First-principles data

compound & space group & functional & nearest neighbours (Fe–Co) [Å] \\
\hline
rhombohedral Fe$_2$Co$_3$ & R-3m & DFT (r2SCAN) & 2.43 \\